First-principles data

r²SCAN run on Ge at the Σ13 (320)[001] symmetric tilt grain boundary in fcc Cu, one solute atom per 0.69 nm² (remark: this method missed its lab check) finished: segregation energy from a substitutional site in bulk Cu (negative if bound) (most stable site) = -0.26 eV